Calculated properties

Crystal, Theory, Remark, "Intrinsic activation energy of the surface step, from the adsorbed reactant [eV]"
"H loss from cyclo[CCH(O)CHCHCH]* to the surface, giving cyclo[CCCH(O)CHCH]* + H*, on Ru(10-15)", optB88-vdW//rev-vdW-DF2, the same calculation in rev-vdW-DF2 missed its lab check, 0.62
splitting of SiFCH3* into co-products CH3* and SiF* on the (110) face of molybdenum, r²SCAN+rVV10//rev-vdW-DF2, the same calculation in rev-vdW-DF2 missed its lab check, 0.28